DFT results

- quartz (SiO2) [P3_221, no. 154], substitutional Pt on the Si site (PtSi), net spin 1 μB at charge -3 and 0 μB at charge -4: HISS (remark: one charge is never the lowest (negative U); an unsure charge correction; one vibration describes it poorly; such values missed their lab check) Huang Rhys factor (charge -3, from the geometry of charge -4) 43, effective phonon energy (charge -3, along the -3/-4 configuration coordinate) 30 meV, Huang Rhys factor (charge -4, from the geometry of charge -3) 59, effective phonon energy (charge -4, along the -3/-4 configuration coordinate) 19 meV, emission width at 0 K (hole capture at charge -4) 0.57 eV